At the PBEsol ΔSCF on r²SCAN+rVV10 geometries level, a surface Cu atom (bonded to H and O, and to C of the adsorbate; 0.6 Å below the adsorbate-free surface's top heavy atom) beside reacted AlEt3 (split into C4H10Al (on Cu and O) and C2H5O (with O from the slab, with no bond to the surface)) on bare Cu2O(111) (coverage 0.81 per nm²) (remark: its lab check passed, but had no case like this; another termination may be more stable; the surface is metastable, as it has a lower form; other products may be lower; less sure for a transition metal in a compound) shows a Cu 2p3/2 chemical shift referenced to the substrate's own Cu 2p3/2 line of 0.57 eV.